Compound, Space group, Case, observed, Method, Remark, Surface energy σ [J/m²]
L12 TiZn3 (111), -, 4.5 Å slab, -, PBEsol, -, 1.45
NaCl-type tin arsenide (001), -, 17.1 Å slab, -, PBEsol, doubtful, 0.53
Pb3HgSeTe3 (010), Amm2, 12.1 Å slab, -, PBE, doubtful: it includes the strain energy of another functional's geometry, 0.26
2H-silver (0001), -, 9.6 Å slab, Ag (Fm-3m): mean surface energy = 1.13 J/m² (solid-vapor), SCC-DFTB (tight binding), -, 1.07